Simulation summary

[GGA-PBE] ScIn₄AlN₆ (scandium indium aluminum nitride) in Cm, [100] axis strained uniaxially by +2%: lattice constant a = 13.04 Å, lattice constant b = 3.468 Å, lattice constant c = 8.199 Å, density = 5.706 g/cm³, mean distance to the nearest neighbour = 2.074 Å, shortest distance from Al to its first shell of neighbours = 1.934 Å
[GGA-PBE] Ga-Sn compound GaSn in P6₃/mmc: density of states within about 0.2 eV of the Fermi level = 0.479 states/eV per atom, mean Fermi velocity = 10.95 10⁵ m/s, energy relative to the Imm2 structure = -0.11 meV/atom
[PET-MAD-S 1.6 (machine-learned potential)] CsKHfF₆ (cesium potassium hafnium fluoride) in P3m1: elastic constant C44 = 9.03 GPa
[GW (G0W0@PBE)] BO₂N in Pmm2: computed smallest direct gap = 3.178 eV